First-principles data

Task: estimate the rVV10 result for AlGa3Se2S2 [Pm].
Answer: E_form -0.7 eV atom⁻¹

Task: estimate the r2SCAN result for ordered Zn₀.₇₅Hg₀.₂₅S [Amm2].
Answer: crystallographic density Dx 4.921 g/cc, average distance from each atom to its closest neighbor 2.349 Å, a-axis lattice constant 3.903 Å, b-axis lattice constant 9.321 Å, unit cell dimension c 9.739 Å and mean bond length at the Zn site for 4-fold coordination 2.356 Å

Task: estimate the PBEsol result for PbZrO₄ [I4₁md].
Answer: C13 140.5 GPa, C33 321.8 GPa, C44 66.21 GPa, Poisson's ratio (Voigt–Reuss–Hill average) 0.327, speed of sound (longitudinal, polycrystalline) 5.897 km/s and polycrystalline shear wave velocity 2.989 km/s

Task: estimate the r2SCAN result for BaNiBiO6 [P312] (on the lattice of BaPtBiO6) (remark: without LO-TO splitting).
Answer: top zone-centre optical mode 573 cm⁻¹

Q: What does LAK give for Sn₂Pb₂TeSSe₂ [Pm] (remark: doubtful: it includes the strain energy of another functional's geometry)?
A: The mixing energy relative to PbSnSSe and PbSnTeSe in the P21/m structure is -4.933 meV/atom.

Q: What does r2SCAN give for YTi2Ge2 [I4/mmm]?
A: The lowest optical-branch frequency at the BZ center (negative for an imaginary mode) is 140.3 cm⁻¹, the phonon-induced electrical resistivity parallel to the basal plane at room temperature is 30.30 μΩ-cm, the phonon resistivity ρph parallel to c at room temperature is 25.24 μΩ-cm, the total EPC strength λ is 0.319 and the conduction-electron mean free path at room temperature is 5.003 nm.

Task: estimate the PET-MAD-S 1.6 (machine-learned potential) result for BaGeTe2 [R-3m].
Answer: E_form -1.0 eV atom⁻¹

Task: estimate the PBEsol result for CuBO₂ [I-42d].
Answer: crystallographic density Dx 5.534 g/cc, average distance from each atom to its closest neighbor 1.644 Å, a-axis lattice constant 4.303 Å, unit cell dimension c 6.894 Å and average of the 2 shortest interatomic distances from the O site 1.494 Å

Q: What does vdW-DF-cx give for Sr2Au3Ge [R-3m]?
A: The E_form is -0.6 eV atom⁻¹.

Q: What does PBEsol give for Mo₂MgSe₄ [Fd-3m] (remark: not the ground state)?
A: The E_form is -0.3 eV atom⁻¹.

Q: What does PBEsol give for SrLiSb [P4/nmm] (remark: doubtful)?
A: The electron effective mass is 0.15 mₑ.

Q: What does r2SCAN+D4 give for HgNO2 [P21/c] (at 1.5 GPa)?
A: The average volume per atom is 15 A^3/atom.